Computed values

Formula, Symmetry, Case, Method, Remark, Result, measured
Nb-W-Cr compound Nb₃WCr₈, "P3m1, No. 156", -, OFR2, -, N(E) within ~0.4 eV of E_F 1.177 states/eV per atom, -
Co-Pd-Ni compound CoPdNi₂, "Cm, No. 8", -, SOGGA, -, N(E) within ~0.4 eV of E_F 1.257 states/eV per atom; electron spin polarization in an energy window around E_F -64.18 %; max. atomic spin moment m_s 1.786 μB, -
LaCu2Al3, P6/mmm, -, PBEsol, -, N(E) within ~0.4 eV of E_F 0.323 states/eV per atom, -
rubidium lithium zinc oxide RbLiZnO₂, "I4̄m2, No. 119", "substitutional Cd impurity at the Li site, 1 out of 5", HSE06, -, theoretical widest band gap in the vicinity of the Fermi level 2.842 eV; theoretical E_gap (HOMO-LUMO) 0.000 eV, -
Cu-Fe-Co-Sn compound CuFeCoSn₂, "Pmma, No. 51", -, vdW-DF2, -, atomic volume 17.3 Å3/atom, -
RaCa2Sb2, P-3m1, "Te substituting for Sb, 1 in 12", r2SCAN, doubtful, total spin magnetic moment of the cell 0.273 μB; max. atomic spin moment m_s 0.008 μB, -
Ag-Cu compound AgCu₉, "P4/mmm, No. 123", "(101) facet, 5.1 Å thin film", EAM (force field), -, surface energy per unit area 1.38 J/m^2, -
wolframite-type InNbO₄(010) surface, -, 11.6 Å thin film, SCAN+rVV10, -, electron affinity 3.57 eV, -
calcium iron molybdenum oxide Ca₂FeMoO₆, "P2₁/c, No. 14", "(010) facet, 5.5 Å thin film", HSE06, -, magnetization M 0.40 Bohr magnetons per atom, -
cesium rubidium cadmium arsenide CsRbCd₂As₂, "P4mm, No. 99", -, PBEsol, -, theoretical band-gap energy 0.21 eV, -
Ag2CdSiSSe3, Cm, "(010) surface, 8.2 Å film", r2SCAN+D3(BJ)-ATM, -, ionization potential (IP) 5.98 eV, -
Sr₁₂SiGe₃O₄, "Pm, No. 6", -, HSE06, -, theoretical band-gap energy 0.85 eV, -
yttrium bismuth telluride Y₂BiTe, "R3̄m, No. 166", "(112̄0) facet, 8.7 Å thin film", r2SCAN+D3(BJ)-ATM+SOC, doubtful: it includes the strain energy of another functional's geometry, surface energy per unit area 1.00 J/m^2, -
ordered Cd₀.₅Zn₀.₅O, "P4̄m2, No. 115", "neutral Cd antisite on the Zn site, 32-atom supercell, elemental reference states", r2SCAN, -, ΔE_f 1.06 eV, -
Pt-Hg compound PtHg, -, "film with its surfaces parallel to the (110) planes, thickness of about 8 Å, with substitution of the outermost Hg by Mn", r2SCAN, -, workfunction 4.58 eV, -
calcium hafnium niobium nitride Ca₄HfNb₃N₈, "R3̄m, No. 166", "neutral Nb vacancy, periodic cell with 32 atoms", r2SCAN, -, N(E) within ~0.4 eV of E_F 0.184 states/eV per atom, -
ordered ZnSe₀.₅Te₀.₅, "P3m1, No. 156", "neutral Zn vacancy (site 6 of 8), periodic cell with 48 atoms", r2SCAN+D3(BJ)-ATM, doubtful, total spin magnetic moment of the cell 0.222 μB; max. atomic spin moment m_s 0.042 μB, -
zinc-blende BeTe, -, "substitutional S impurity at the Te site, 1 out of 27", PBEsol0, -, theoretical widest band gap in the vicinity of the Fermi level 3.354 eV; theoretical E_gap (HOMO-LUMO) 3.354 eV, undoped BeTe (F-43m): band gap 2.8 eV (indirect)
yttrium cobalt gallium germanide Y₂Co₄GaGe₃, "P4̄m2, No. 115", "substitutional In impurity at the Ga site, 1 out of 4", PET-OMAD-S (machine-learned potential), -, ΔE_sub 1.09 eV, -
La-Rh-Al compound LaRhAl₅, "P4/mmm, No. 123", "neutral La vacancy, 28-atom supercell, elemental reference states", r2SCAN, doubtful, ΔE_f 3.33 eV, -
Rh-Cu-Al compound RhCu₃Al₆, "P3m1, No. 156", "(112̄0) facet, 4.1 Å thin film", r2SCAN+D3(BJ), doubtful: it includes the strain energy of another functional's geometry, surface energy per unit area 1.70 J/m^2, -
W-Al compound WAl₅, "P6₃22, No. 182", "substitutional Sn impurity at the Al site (site 1 of 3), 1 out of 30", HSE06, -, ΔE_sub 1.61 eV, -
Co-Ir-Al compound Co₃IrAl₄, "Im3̄m, No. 229", -, r2SCAN-L, -, N(E) within ~0.4 eV of E_F 0.425 states/eV per atom, -
ordered MgBr₀.₅I₁.₅, "Pm, No. 6", "atomically thin sheet, layer count 3", HSE06+D3, -, theoretical direct band gap 4.601 eV, -
MgCd₂S₂Te, "P3m1, No. 156", "neutral O interstitial, periodic cell with 24 atoms", PBEsol, -, theoretical widest band gap in the vicinity of the Fermi level 0.642 eV; theoretical E_gap (HOMO-LUMO) 0.642 eV, -
Sr3MnN3, Cmcm, "Zn substituting for Mn, 1 in 4", r2SCAN, -, ΔE_sub 1.77 eV, -
B₄P₃As, "Amm2, No. 38", -, HSE06, -, theoretical widest band gap in the vicinity of the Fermi level 1.839 eV; theoretical E_gap (HOMO-LUMO) 1.839 eV, -
nickel niobium phosphide NiNbP₂, "P6₃/mmc, No. 194", -, PET-OMat-S (machine-learned potential), without LO-TO splitting, top zone-centre optical mode 360 cm⁻¹, -
hafnium selenide HfSe₂, -, atomically thin sheet, r2SCAN, -, ionization potential (IP) 5.94 eV, -
Ti-Cu-Zn compound TiCu₃Zn₄, "P4/mmm, No. 123", -, SOGGA, -, N(E) within ~0.4 eV of E_F 0.492 states/eV per atom, -
FePd2Cu, P4/mmm, "(110) surface, 3.8 Å film", r2SCAN, -, magnetization M 1.02 Bohr magnetons per atom, -
La4Pt3Zn, Pmm2, "Cd substituting for Zn, 1 in 4", PBEsol, -, ΔE_sub 0.21 eV, -